Simulation summary

Calculations on a vacant O site paired with a substitutional Sn impurity at the Hf site in baddeleyite-type HfO₂ (charge -1, spin 1/2, on the O site with 3 Hf at a mean 2.08 Å, about C1 symmetry, nucleus: Hf with 6 O at 2.03 to 2.19 Å, 3.4 Å from the atom with the most spin) with HSE06 (remark: the isotropic part lacks core polarization) yield a smallest-magnitude principal value of the ¹⁷⁷Hf hyperfine tensor of 76.8 MHz, an intermediate-magnitude principal value of the ¹⁷⁷Hf hyperfine tensor of 80.1 MHz and a largest-magnitude principal value of the ¹⁷⁷Hf hyperfine tensor of 95.8 MHz.